Calculations on ordered Cs1.5Rb0.5AgBi (space group Pm) with PET-OMat-S+D3(BJ) (machine-learned potential) yield an E_f of -0.28 eV atom⁻¹.